Simulation summary

compound; system; theory; net spin on all the Sc atoms [electrons]; net spin on all the Si atoms [electrons]
silicon; Sc interstitial (Scᵢ), spin-1/2 defect with charge +2 in a roughly C_3v configuration; DD-PBE0 on HSE06 geometries; 0.29; 0.71